Computed values

HSE06 run on Zn2NiO4 in Imma finished: calculated energy band gap = 0.77 eV
r2SCAN+rVV10 shifted to the HSE06 gap run on CaSeO3·6H2O in R3 finished: optical absorption edge at 1 μm⁻¹ (direct transitions only) = 6.75 eV, calculated offset of the absorption onset above the band gap = 0.03 eV, optical absorption edge at 10 μm⁻¹ (direct transitions only) = 6.75 eV, α_direct at λ = 589 nm = 0.00 per μm, ideal solar cell efficiency for a 0.5 μm thick absorber with direct absorption only = 0.0 %